Simulation summary

| compound | space group | case | method | remark | magnetization M [μ_B/atom] |
|---|---|---|---|---|---|
| orthorhombic VNb3O8 | Pmmm | -2.4% uniaxial deformation along [100] | PBEsol | - | 0.2 |
| tetragonal Pd2Co3 | P4/mmm | keeping the Co3Ni2 lattice | PBEsol | - | 1.1 |
| tetragonal Fe5Mn2Ti | I4/mmm | under 10 GPa | r2SCAN | doubtful | 0.7 |
| HfNi7 | P-6m2 | +1.2% shear strain between [1-100] and [0001] | PBEsol | - | 0.2 |